## SrCuPtGe2 in I-4m2, (100) surface, 10.7 Å film
DFT (PBEsol) results
remark: doubtful
density of states within about 0.2 eV of the Fermi level: 0.468 states/eV per atom

## NbMo2 in I4/mmm
hybrid DFT (HSE06) results
density of states within about 0.2 eV of the Fermi level: 0.357 states/eV per atom
mean Fermi velocity: 9.180 10⁵ m/s